Calculated properties

[r2SCAN] CaNi₅Al₇ in No. 44, neutral antisite calcium on the aluminum sublattice (next to 6 Al and 4 Ni), 26-site supercell: average displacement of first-nearest-neighbor atoms away from the defect site = 0.112 angstrom, largest atomic shift in the host crystal = 0.215 angstrom
[rev-vdW-DF2] Ge7S2SeTe4 in Cm, neutral Te interstitial, 42-atom cell, from the pure elements (remark: doubtful: it includes the strain energy of another functional's geometry): formation enthalpy = 3.36 eV
[BEEF-vdW] Nb2MnPd in P4/mmm, Co substituting for Pd, 1 in 8: density of states within about 0.4 eV of the Fermi energy = 0.892 states/eV per atom
[HSEsol] Sr2NiCuP2 in P-6m2: density of states within about 0.4 eV of the Fermi energy = 0.213 states/eV per atom
[r2SCAN] Zr₂Ti₂CrN₅(110) in No. 139, film thickness 4.4 Å: spin polarization near the Fermi level = -1.87 %, maximum site-projected spin moment = 3.007 μB
[HSE06+D3] In₃GaSe₃S in No. 26, two-dimensional crystal, 2L: average nearest-neighbor distance ⟨dNN⟩ = 2.521 angstrom, separation of the outermost nuclei along the surface normal = 13.71 angstrom, average layer-to-layer distance = 8.505 angstrom
[r2SCAN] Zr5Sn4 in P63/mcm: density of states within about 0.4 eV of the Fermi energy = 0.553 states/eV per atom
[optB88-vdW] Ti₄Nb₄Mo₄CoCu₃ in No. 215: calculated Eg = 0.00 eV
[HSE06] Pt₈Pd, (110) thin film, thickness ≈ 12 Å, indexed as {100} in the underlying cubic cell, Ni substituted for the outermost Pt: work function φ = 3.80 eV
[AM05] ordered FeSi₁.₂₅Ge₀.₇₅ in No. 5 (remark: doubtful: it includes the strain energy of another functional's geometry): E_f = -0.15 eV atom⁻¹
[HSE06] CaMg14Zr in P4/mmm, neutral Mg vacancy (site 2 of 5), 32-atom cell: density of states within about 0.4 eV of the Fermi energy = 0.499 states/eV per atom
[PBEsol] VMoN₂(11-20) in No. 187, film thickness 8.4 Å: surface energy = 2.89 J/m2
[HSE06] ZnGeO₃ (zinc metagermanate) in No. 62, (001) facet, film thickness 10.0 Å: calculated Eg = 3.15 eV
[PBEsol] GaS (gallium(II) sulfide) in No. 58, (100) facet, film thickness 10.4 Å: surface energy = 0.17 J/m2
[PET-MAD-S 1.6 (machine-learned potential)] TaW₃Mo₈ in No. 71: E_f = -0.05 eV atom⁻¹
[HSE06] Cd₃Hg₃Se₂Te₄ in No. 1, arsenic-for-tellurium substitution (4-fold site), 1-in-8 replacement (remark: doubtful: it includes the strain energy of another functional's geometry): substitution energy = 1.49 eV